tetragonal HfScZn2 (space group P4/mmm) was studied in r²SCAN, where its shear elastic modulus equals 47.2 GPa, its elastic modulus equals 123 GPa, its Poisson ratio (ν) equals 0.30, its mass density equals 8.17 g/cm³, its modulus of hydrostatic compression equals 100 GPa and its Ranganathan–Ostoja-Starzewski anisotropy index equals 2.7.